cubic Y2O3 (Ia-3), Ca on Y's site next to F on O's site, charge -1, spin 1/2, on the Y site with 6 O at a mean 2.28 Å, about C1 symmetry, nucleus: Y with 6 O at 2.24 to 2.38 Å, 3.82 Å from the atom with the most spin by DD-PBE0 on HSE06 geometries (remark: hardly checked against measurements for such a metal; the orbital term is left out, and may be large; the isotropic part lacks core polarization) -> ⁸⁹Y isotropic hyperfine coupling constant -24.3 MHz, axial component b of the ⁸⁹Y hyperfine tensor (where A∥ = a + 2b) -2.81 MHz